{"formula": "O(2×1)/W(110) with threefold-hollow adsorption at θ_O = 0.5", "case": "S atom (in SH; bonded to H, and to 3 W of the surface) of the adsorbed product of the step H2S → SH* + H* (H2S dissociates at a bond to H), surface coverage 0.88 nm⁻²", "xc": "r²SCAN ΔSCF on r²SCAN+rVV10 geometries", "remark": "not checked against measurements; the product may have lower forms", "core-level S 2p3/2 binding-energy shift (relative to S bonded to 2 H in gaseous H2S, after adding the adsorbate-free surface's work function) [eV]": -2.78, "initial-state part of the S 2p3/2 shift (relative to S bonded to 2 H in gaseous H2S, after adding the adsorbate-free surface's work function) [eV]": 1.20, "final-state (screening) part of the S 2p3/2 shift (relative to S bonded to 2 H in gaseous H2S, after adding the adsorbate-free surface's work function) [eV]": -3.98}